Simulation summary

| Crystal | Space group | Case | Theory | Remark | Result |
|---|---|---|---|---|---|
| triclinic In₄BiSb₃S₄ | No. 1 | - | r²SCAN+D3(BJ) | - | mean bond length at the Bi site for 3-fold coordination 2.920 Å |
| tetragonal Lu₂NBi | No. 129 | cell parameters taken from La₂NBi | HSE06 hybrid DFT | - | calculated bandgap 0.00 eV |
| tetragonal Tl₂CdSnTe₄ | No. 121 | - | PET-OMat-S (machine-learned potential) | - | formation enthalpy -0.22 eV per atom |
| triclinic BeInAlTeSe₃ | No. 1 | at p = 6 GPa | PBE0 | - | calculated bandgap 3.00 eV |
| rhombohedral SrPH | No. 160 | - | B3PW91 | - | calculated direct gap Eg,dir 3.144 eV |
| HfV2C2 | R-3m | - | optB86b-vdW | - | formation enthalpy -0.63 eV per atom |
| rhombohedral Zr₂InC | No. 160 | - | DFT-LDA | - | density of electronic states g(E) within roughly 0.2 eV on either side of the Fermi level 0.311 states/eV per atom; Fermi velocity averaged over the Fermi surface 5.270 10⁵ m/s |
| orthorhombic CrPtPdCu | No. 22 | - | DFT (PBEsol) | - | density of electronic states g(E) within roughly 0.4 eV on either side of the Fermi level 0.810 states/eV per atom; spin polarization around the Fermi energy 50.40 %; max. Γ phonon freq. (computed cell) 259.3 1/cm; largest on-site spin moment 2.459 μ_B |
| rhombohedral LiCuAl₂O₄ | No. 166 | (2+2) SL | r2SCAN meta-GGA | - | formation enthalpy -2.56 eV per atom |
| Sn3Si5GeC3 | Cm | - | DFT (PBEsol) | - | formation enthalpy 0.39 eV per atom |
| monoclinic Ag₃Al₂GaO₆ | No. 12 | - | DFT (PBEsol) | - | shear sound speed (polycrystalline) 2.975 km/s; Debye temperature (elastic) 443.6 K |
| tetragonal Ir₂AgAuSn₈ | No. 139 | - | MACE-MPA-0 (machine-learned potential) | - | lowest ω_opt(Γ) (< 0 if imaginary) 54.13 1/cm |
| cubic Al₃Y | No. 221 | cell parameters taken from Mg₃Y | DFT (PBEsol) | - | density of electronic states g(E) within roughly 0.2 eV on either side of the Fermi level 0.555 states/eV per atom; polarization-averaged intraband plasma energy 5.744 eV; directionally averaged resistivity–mean free path product 11.81 10⁻¹⁶ Ω m² |
| Be2Cd3SeS4 | Cm | - | PET-MAD-S 1.6 (machine-learned potential) | - | GH 27.54 GPa; Young's modulus E in the Hill approximation 72.72 GPa; Poisson's ratio (Voigt–Reuss–Hill average) 0.320; isotropic aggregate VP 4.824 km/s; shear sound speed (polycrystalline) 2.481 km/s; Debye temperature (elastic) 300.4 K |
| Fr2AgAu5S4 | P-1 | - | PET-MAD-S 1.6 (machine-learned potential) | doubtful: it relaxed to a cell whose proportions differ from the given one's by over 8% | bulk elastic modulus 11 GPa |
| Zn4SnSiO8 | I-4 | - | HSE06 hybrid DFT | - | crystallographic density Dx 5.100 g/cm³; avg. NN distance rNN 1.833 Å; unit-cell edge length a 7.174 Å; unit-cell edge length c 6.785 Å; mean bond length at the Si site for 4-fold coordination 1.652 Å; mean bond length at the Sn site for 4-fold coordination 1.930 Å |